r²SCAN+U gives GdCuW2O8 (P-1) a Debye velocity v_D of 2.58 km/s, a maximum speed of sound in any direction of 4.91 km/s, a speed of the slowest acoustic mode in its slowest direction of 1.92 km/s, a characteristic acoustic impedance of the polycrystalline material of 35.4 MRayl and an amorphous limit of the lattice thermal conductivity at 300 K from the Cahill model of 0.86 W m⁻¹ K⁻¹. DFT-r2SCAN gives Li5Ca3Ag2 (P4/mbm) a volume per atom of 24.9 A^3/atom. DFT-r2SCAN gives K3NaRu2O8 (C2/c) a site magnetic moment (max.) of 0.79 Bohr magnetons, a magnetization of 0.00 T and an E(lowest non-FM order) − E(FM) of -7 meV per magnetic atom. Boltzmann equation in r²SCAN+rVV10 predicts that BiIrSe (P213) has an off-diagonal fraction κ_OD/κ_L at 300 K (BTE, r2SCAN) of 0.49 %, a r2SCAN Boltzmann-transport lattice thermal conductivity anisotropy (highest/lowest direction) at 300 K of 1.00, a 300 K lattice thermal conductivity (LTC) in the lowest-κ direction from r2SCAN Boltzmann transport calculations of 13.93 W m⁻¹ K⁻¹, a mean fractional phonon linewidth at T = 300 K from r²SCAN Boltzmann transport calculations of 0.29 % and an orientation-averaged phonon thermal conductivity at 300 K from r²SCAN Boltzmann transport calculations of 13.93 W m⁻¹ K⁻¹. DFT-r2SCAN gives MgTaN2 (R-3m) a calculated energy band gap of 0.00 eV. r²SCAN+rVV10 predicts that the (211) surface of Ba3Sn2 (P4/mbm) has a surface formation energy of 0.60 J/m^2. evGW0 predicts that ZnBeO2 (Pna21) has a calculated energy band gap of 6.05 eV. DFT-r2SCAN gives B2 ZrZn a phonon-limited resistivity at 300 K along the most conductive direction (r2SCAN) of 28.21 uOhm cm, a resistivity anisotropy ρ_max/ρ_min (r2SCAN) of 1.00, a ρ_ph(77 K) from Ziman's formula with r2SCAN of 5.11 uOhm cm, a r2SCAN relative temperature coefficient of the electron-phonon resistivity, d(ln ρ)/dT, at 300 K of 0.353 % per K, an electron transport lifetime τ_tr at 300 K (Drude model, r2SCAN) of 49.3 fs and a r2SCAN plasma frequency of 1.87 eV. the Bethe-Salpeter equation (on r²SCAN's bands) gives CaNdAlO4 (Cmcm) (gap: G0W0) a BSE binding energy of the lowest singlet exciton of 0.362 eV and an energy of the first non-dark singlet exciton relative to the lowest singlet of 362 meV. DFT-r2SCAN gives Sc3In (Pm-3m) a bulk modulus B of 66 GPa. DFT-r2SCAN gives the (311) surface of MgAl2S4 (Fd-3m) a surface formation energy of 0.70 J/m^2. r²SCAN, from the Fermi surface predicts that BaLaNb2O6 (Cmmm) has an average unscreened plasma frequency of 3.70 eV. Boltzmann equation in the hybrid HSE06, with Sn's mass set to 72.6 gives Zn2SnGeP4 (I-4) (temperature: 300, grain: 20, mass of: Sn, mass: 72.6) an average lattice thermal conductivity at 300 K for a grain size of 20 nm (BTE, HSE06, atomic mass of one element changed) of 4.11 W m⁻¹ K⁻¹. r²SCAN+rVV10 gives Ag3SnTe4 (I-42m) a Λ_50 at 300 K (phonon BTE, r2SCAN) of 47.3 nm and a relative weight of four-phonon processes in the scattering of heat-conducting phonons at 300 K (r2SCAN Boltzmann transport) of 33.5 %. DFT-r2SCAN predicts that Cs3TaO4 (Pmmn) (no spin) has an E_form of -2.43 eV per atom. the bands' velocities (r²SCAN, with PBEsol's spin-orbit correction) predicts that Ta6W5Ru (Immm) has a r2SCAN plasma frequency of 6.05 eV.